Simulation summary

compound & symmetry & theory & result \\
\hline
Y-Rh-In compound YRh2In & P4/mmm & r2SCAN & imaginary part of the dielectric constant due to interband transitions at 0.5 eV 14; imaginary part of the dielectric constant due to interband transitions at 0.75 eV 30; imaginary part of the dielectric constant due to interband transitions at 1 eV 48; imaginary part of the dielectric constant due to interband transitions at 1.25 eV 50; imaginary part of the dielectric constant due to interband transitions at 1.5 eV 28; imaginary part of the dielectric constant due to interband transitions at 2 eV 25 \\
Pd2 Rh1 Sc1 Sn3 Y2 & Amm2 & r2SCAN & imaginary part of the dielectric constant due to interband transitions at 0.5 eV 7.2; imaginary part of the dielectric constant due to interband transitions at 0.75 eV 4.7; imaginary part of the dielectric constant due to interband transitions at 1 eV 9.7; imaginary part of the dielectric constant due to interband transitions at 1.25 eV 26; imaginary part of the dielectric constant due to interband transitions at 1.5 eV 23; imaginary part of the dielectric constant due to interband transitions at 2 eV 20 \\
Y-Ir-Pd compound Y4IrPd3 & P4/mmm & r2SCAN & imaginary part of the dielectric constant due to interband transitions at 3 eV 6.4; imaginary part of the dielectric constant due to interband transitions at 5 eV 10 \\
Ba2IrPtZn6 & Fm-3m & r2SCAN & imaginary part of the dielectric constant due to interband transitions at 3 eV 14; imaginary part of the dielectric constant due to interband transitions at 5 eV 7.4 \\
lanthanum platinum gallium antimonide La2Pt4Ga3Sb & P-4m2 & r2SCAN & imaginary part of the dielectric constant due to interband transitions at 0.5 eV 67; imaginary part of the dielectric constant due to interband transitions at 0.75 eV 58; imaginary part of the dielectric constant due to interband transitions at 1 eV 39; imaginary part of the dielectric constant due to interband transitions at 1.25 eV 26; imaginary part of the dielectric constant due to interband transitions at 1.5 eV 21; imaginary part of the dielectric constant due to interband transitions at 2 eV 13 \\
lanthanum zinc aluminum germanide LaZn2AlGe & P4/nmm & r2SCAN & imaginary part of the dielectric constant due to interband transitions at 0.5 eV 60; imaginary part of the dielectric constant due to interband transitions at 0.75 eV 30; imaginary part of the dielectric constant due to interband transitions at 1 eV 38; imaginary part of the dielectric constant due to interband transitions at 1.25 eV 36; imaginary part of the dielectric constant due to interband transitions at 1.5 eV 27; imaginary part of the dielectric constant due to interband transitions at 2 eV 23 \\
ScZrRu & C2/m & r2SCAN & imaginary part of the dielectric constant due to interband transitions at 0.5 eV 62; imaginary part of the dielectric constant due to interband transitions at 0.75 eV 51; imaginary part of the dielectric constant due to interband transitions at 1 eV 41; imaginary part of the dielectric constant due to interband transitions at 1.25 eV 36; imaginary part of the dielectric constant due to interband transitions at 1.5 eV 26; imaginary part of the dielectric constant due to interband transitions at 2 eV 20 \\
Li3Ni3Sn2 & R3m & r2SCAN & imaginary part of the dielectric constant due to interband transitions at 3 eV 7.1; imaginary part of the dielectric constant due to interband transitions at 5 eV 5.6 \\